Simulation summary

PbHg2SSe2 in P-3m1 | PET-OMAD-S (machine-learned potential) | energy of formation -0.2 eV/atom
RuIr₂Si₆ in P-3m1 | DFT (r2SCAN) | energy of formation -0.4 eV/atom
TlBiTe₂ in R-3m | DFT (PBE) | energy of formation -0.3 eV/atom
GaAl₂Cl₉ in P-3m1 | DFT (PBE) | energy of formation -1.1 eV/atom
YSc₂Ga₂N₅ in I4mm | DFT (PBEsol) | energy of formation -1.2 eV/atom
CoPtCu₂ in Cmmm | DFT (PBE) | energy of formation 0.1 eV/atom
GaVC₂ in P6₃mc | SevenNet-l3i5 (machine-learned potential) | energy of formation 0.4 eV/atom
Ca₂Mg₄AsBi₃ in Cm | PET-MAD-S 1.6+D3(BJ) (machine-learned potential) | energy of formation -0.8 eV/atom